Relaxed structures from a DFT study of the aqueous cleavage of the Si-F bond of Si(OH)3-F by water; no further explicit waters

They can include metastable forms and fragments. Learned potentials proposed many of the starting structures.

The reactants' complex (1 F, 5 H, 4 O and 1 Si atoms, singlet), relaxed in B3LYP-D4 in a continuum of water:
11
pbc="F F F"
O 1.504 -0.045 -0.802
Si 0.442 0.99 -0.125
O -1.052 0.421 0.059
O 0.271 2.401 -0.914
F 1.124 1.271 1.308
O -1.436 -2.07 0.909
H 1.326 -0.396 -1.688
H -1.189 -0.515 0.381
H 1.059 2.918 -1.142
H -0.96 -2.253 1.735
H -1.09 -2.723 0.279

The products' complex (1 F, 5 H, 4 O and 1 Si atoms, singlet), relaxed in B3LYP-D4 in a continuum of water:
11
pbc="F F F"
O 1.021 -0.249 -0.434
Si -0.324 0.509 0.154
O -1.039 1.465 -0.954
O 0.026 1.564 1.344
F 1.465 -2.712 -0.714
O -1.211 -0.776 0.619
H 1.758 0.283 -0.775
H -1.352 1.074 -1.783
H 0.464 1.242 2.147
H 1.284 -1.764 -0.602
H -2.092 -0.635 0.998
